DFT results

When tetragonal Ti-Co-Ni compound TiCoNi2 (space group P4/mmm, #123) (biaxially strained by +2% in the (001) plane) is calculated with LAK (remark: doubtful), the density of states N(E) averaged over approximately EF ± 0.2 eV is 0.490 states/eV per atom, the Fermi-surface average of vF is 1.886 10⁵ m/s, the spin polarisation near the Fermi level is -76.11 %, the largest local magnetic moment (spin contribution) is 1.452 Bohr magnetons, the ΔE vs. the undeformed cell is 8.667 meV per atom and the average in-plane stress (σxx + σyy)/2 (tensile > 0) is 4.774 GPa. We ran r²SCAN-L on Nb2MoSe2Te4 (space group P3m1) and found that its density of states N(E) averaged over approximately EF ± 0.2 eV is 0.744 states/eV per atom.